First-principles data

crystal  system  method  remark  result
splitting of the Si(OH)-Si bond by NH2O⁻ at a (111)-type corner atom of a water-solvated ten-atom silicon cage with dangling bonds saturated by hydrogen  extra explicit waters: 3, etchant: 1 M, mechanism: associative  LC-ωPBE-D3(BJ)/SMD//B3LYP-D4  this method missed its lab check; no saddle was found, so a constrained structure stands in for it  Gibbs energy change from the separated reactants to transition state 2 (Si–Si bond scission) at 25 °C 35.8 kJ mol⁻¹
the aqueous cleavage of the Si-Si bond of Si(SiH3)(OH)2-SiH3 (a cluster model of silicon) by OH⁻  4 further explicit waters, etchant at 1 mol/L, associative path  r2SCAN-D4/SMD//B3LYP-D4  this method missed its lab check; in ωB97M-V/SMD it lies below a neighboring minimum, so is no barrier from that side  Gibbs energy change from the separated reactants to transition state 2 (Si–Si bond scission) at 25 °C 14.4 kJ mol⁻¹
cleavage by HF in water of the Si-O bond linking Si(OH)3 and OSi(CH3)3 in a cluster model of a silylated oxide or low-k film  extra explicit waters: 3, etchant: 1 M, mechanism: associative  ωB97M-V/C-PCM//B3LYP-D4  this method missed its lab check; in ωB97M-V/SMD it lies below a neighboring minimum, so is no barrier from that side  G(TS2) − G(separated reactants) for H transfer at 25 °C 47.0 kJ mol⁻¹
aqueous-phase Si-N cleavage by HF + H3PO4 in Si(NH2)2(OH)-NH2 (SiN cluster model)  extra explicit H2O: 3, etchant: 1 mol/L, preassociated, mechanism: associative  r2SCAN-D4/SMD//B3LYP-D4  this method missed its lab check; in ωB97M-V/SMD it lies below a neighboring minimum, so is no barrier from that side  Gibbs free energy change from the isolated reactants to the second transition state (involving 2 H transfers) at 25 °C -51.9 kJ mol⁻¹; G_rel of the 3rd TS (H transfer, T = 25 °C, zero at separated reactants) -96.7 kJ mol⁻¹; ΔG‡ of TS5 measured from the separated reactants (2 H transfers, 25 °C) -119.1 kJ mol⁻¹
aqueous cleavage of the Si-O bond of Si(OSiH3)2(O⁻)-OSiH3 (a cluster model of SiO2 in an alkali) by HF with H3O⁺  extra explicit H2O: 3, etchant: 1 mol/L, preassociated, mechanism: associative  ωB97M-V/C-PCM//B3LYP-D4  this method missed its lab check; in ωB97M-V/SMD it lies below a neighboring minimum, so is no barrier from that side  G(TS2) − G(separated reactants) for H transfer at 25 °C -79.4 kJ mol⁻¹; G_rel of the 3rd TS (Si-O bond-breaking step, T = 25 °C, zero at isolated reactants) -83.3 kJ mol⁻¹
the aqueous cleavage of the Si-Br bond of SiH3-Br by F⁻  3 further explicit waters, etchant at 1 mol/L, associative path  PBE0-D3(BJ)/SMD//B3LYP-D4  this method missed its lab check; no saddle was found, so a constrained structure stands in for it  Gibbs free energy of TS2 (Si–Br bond cleavage) relative to the separated reactants at 25 °C -30.0 kJ mol⁻¹
wet-etch step in which H3PO4 in water breaks the Y-O bond of the Y2O3 cluster model Y(OH)2(H2O)-OY(OH)2(H2O)  1 M etchant, 3 more waters treated explicitly, bond from the metal to the incoming group forms first  ωB97M-V/SMD//B3LYP-D4  this method missed its lab check; in ωB97M-V/SMD it lies below a neighboring minimum, so is no barrier from that side; includes the metal's uptake of water; the metal may hold too few waters; forms with a further bridge, which can be much lower, were left out  ΔG‡ of TS2 (Y–O bond making with H transfer, 25 °C) measured from the separated reactants -144.4 kJ mol⁻¹; G_rel of the 3rd TS (Y-O bond-breaking step, T = 25 °C, zero at isolated reactants) -144.1 kJ mol⁻¹
the aqueous cleavage of the Si-O bond of Si(OH)2-O in the ring Si(OH)2O(Si(OH)2O) (a cluster model of strained SiO2) by water (helped by H3PO4)  3 further explicit waters, etchant at 1 mol/L, associative path  LC-ωPBE-D3(BJ)/SMD//B3LYP-D4  this method missed its lab check  G(TS2) − G(separated reactants) for H transfer at 25 °C 14.2 kJ mol⁻¹; ΔG of the second intermediate vs. separated reactants (adduct, 25 °C) 16.5 kJ mol⁻¹